L12 PdCu$_{3}$, +2% strain along [001], no Poisson relaxation; DFT-r2SCAN; D(E) averaged from about 0.2 eV below to about 0.2 eV above E$_{F}$ 0.364 states/eV per atom; Fermi velocity averaged over the Fermi surface 7.278 10⁵ m/s; strain energy 2.960 meV/atom; uniaxial normal stress (compression negative) 4.150 GPa
Ti$_{5}$Si (P$\bar{6}$2m), at 5 GPa; DFT-PBEsol; D(E) averaged from about 0.2 eV below to about 0.2 eV above E$_{F}$ 1.062 states/eV per atom; enthalpy with the R32 phase taken as zero 39.29 meV/atom